TcK2O2F4 [C2/m, monoclinic]; r²SCAN; nearest neighbours (Tc–O): 1.75 Å; nearest neighbours (Tc–F): 1.95 Å; nearest neighbours (K–F): 2.81 Å
InZn4Cu5 [P4/mmm, tetragonal]; r²SCAN; volume: 13.3 Å³/atom